orthorhombic yttrium scandium germanide (YSc2Ge4) (space group Immm, orthorhombic) by rev-vdW-DF2 => density of states within about 0.2 eV of the Fermi level 0.368 states/eV per atom
Sc2Hf3Fe (space group P63/mmc) by PBEsol => formation energy 0.1 eV/atom
monoclinic tantalum titanium selenide (TaTi2Se6) (space group C2/m, monoclinic), -2.4% biaxial strain parallel to (001) by optB86b-vdW => computed band gap 0.0 eV
hexagonal sodium niobium sulfide (NaNbS2) (space group P-6m2, hexagonal) by PBEsol => hole mass (harmonic mean over directions) 0.648 m_e